DFT results

At the r2SCAN meta-GGA level, BrLiO2Po [P2_1/m, #11] shows a formation energy of -1.37 eV per atom.
At the r2SCAN+rVV10 level, C12H10N2S6 [P-1, #2] shows a formation energy of 0.14 eV per atom.
At the r2SCAN meta-GGA level, Ir7Sc4Sn6 [Im-3m, #229] shows a formation energy of -0.69 eV per atom.
According to r2SCAN meta-GGA, AuMoPd4 [Pmmm, #47] has a formation energy of -0.09 eV per atom.
According to r2SCAN+rVV10, Bi2In6Ir [Amm2, #38] has a formation energy of -0.09 eV per atom.
According to r2SCAN meta-GGA, BaCu3V2O8(OH)2 [C2/m] has a formation energy of -1.86 eV per atom.
According to r2SCAN meta-GGA, Pt3Sn2 [Cmcm, #63] has a formation energy of -0.50 eV per atom.
According to r2SCAN+rVV10, Na2S6Sb2U [C2/m, #12] has a formation energy of -1.03 eV per atom.
At the r2SCAN+rVV10 level, Ba2Bi3La4N2 [I4/mmm, #139] shows a formation energy of -1.31 eV per atom.
At the r2SCAN meta-GGA level, AuSi2Sr2 [C2/m, #12] shows a formation energy of -0.64 eV per atom.
According to r2SCAN meta-GGA, SrMnIn4 [Cmcm] has a formation energy of -0.30 eV per atom.
At the r2SCAN+rVV10 level, Au2GeSe4Sr [I222, #23] shows a formation energy of -0.71 eV per atom.
According to r2SCAN meta-GGA, FePt6V2 [P-62m, #189] has a formation energy of -0.43 eV per atom.
At the r2SCAN+rVV10 level, C5H15NO7P2 [P-1, #2] shows a formation energy of -0.82 eV per atom.
At the r2SCAN meta-GGA level, As2AuSc6Se3 [C2/m, #12] shows a formation energy of -1.58 eV per atom.
At the r2SCAN meta-GGA level, CuMg6Pd [I4/mmm, #139] shows a formation energy of -0.21 eV per atom.